Simulation summary

- H interstitial in amorphous InGaZnO$_4$, mean over 9 sites with 2 In around the site: HSE06 (remark: a learned potential made the glass; probably too shallow; leaves out levels buried in the valence band) E$_{KS}$(H, occupied) − E$_C$ at charge state -1 -2.16 eV
- interstitial H in amorphous In-Mg-O with an In/Mg atomic ratio of 5/1, mean over 6 sites with 2 In around the site: HSE06 (remark: a learned potential made the glass; probably too shallow; leaves out levels buried in the valence band) E$_{KS}$(H, occupied) − E$_C$ at charge state -1 -1.67 eV